Calculated properties

PtAuCl4 in #2 by r2SCAN+rVV10 → distance to the next valence band of its spin 0.05 eV
Ca3EuBi2O in #107 by r2SCAN+rVV10 → distance to the next valence band of its spin 0.00 eV
CsGd2Ag3Te5 in #63 by r2SCAN+rVV10 → distance to the next valence band of its spin 0.00 eV
Zn2Fe2OTe3 in P-4m2 by r²SCAN → distance to the next valence band of its spin 0.00 eV
CrO(OH) in #31 by r2SCAN+U → distance to the next valence band of its spin 0.00 eV
Cs3FeS3 in Cmce by r2SCAN+rVV10 → distance to the next valence band of its spin 0.00 eV
Cs2CuCdCl6 in #139 by r2SCAN+rVV10 → distance to the next valence band of its spin 0.26 eV
Ba2MgRhO6 in Fm-3m by r²SCAN → distance to the next valence band of its spin 0.13 eV
CrMoO4Cl in C2/m by r2SCAN+U → distance to the next valence band of its spin 0.13 eV
K2CoCl4F2 in #12 by r2SCAN+U → distance to the next valence band of its spin 0.43 eV
NaCa2PuF8 in #139 by r²SCAN → distance to the next valence band of its spin 0.26 eV
Sr3CoRu2O9 in #164 by r2SCAN+U → distance to the next valence band of its spin 0.00 eV
Mn2OF3 in Pnma by r2SCAN+U → distance to the next valence band of its spin 0.30 eV
CaV2(PO4)2 in #15 by r2SCAN+U → distance to the next valence band of its spin 0.00 eV, distance to the valence top of the other spin 0.35 eV
Rb2Er2PaS6 in C2/m by r2SCAN+rVV10 → distance to the next valence band of its spin 2.32 eV, distance to the valence top of the other spin 2.29 eV
LiEuBS3 in Pnma by r²SCAN → distance to the next valence band of its spin 0.00 eV, distance to the valence top of the other spin 2.07 eV